{"compound": "Ca2InAlS5", "space_group": "Cmc21", "system": "holes", "method": "HSE06+SOC", "highest power factor over relaxation time (300 K) [×10¹⁰ W/(m K² s)]": 15, "highest power factor over relaxation time (600 K) [×10¹⁰ W/(m K² s)]": 26, "highest power factor over relaxation time (900 K) [×10¹⁰ W/(m K² s)]": 34}
{"compound": "chalcopyrite copper gallium sulfide", "system": "holes", "method": "r²SCAN+SOC", "highest power factor over relaxation time (with a coefficient of at least 100 microvolt per K, 300 K) [×10¹⁰ W/(m K² s)]": 14}
{"compound": "ZnBeGe2N4", "space_group": "I-4", "system": "holes", "method": "HSE06+SOC", "highest power factor over relaxation time (300 K) [×10¹⁰ W/(m K² s)]": 19, "highest power factor over relaxation time (600 K) [×10¹⁰ W/(m K² s)]": 61, "highest power factor over relaxation time (900 K) [×10¹⁰ W/(m K² s)]": 100}
{"compound": "potassium beryllium phosphate (KBePO4)", "space_group": "Pna21", "system": "electrons", "method": "HSE06+SOC", "highest power factor over relaxation time (300 K) [×10¹⁰ W/(m K² s)]": 3.1, "highest power factor over relaxation time (600 K) [×10¹⁰ W/(m K² s)]": 8.4, "highest power factor over relaxation time (900 K) [×10¹⁰ W/(m K² s)]": 16}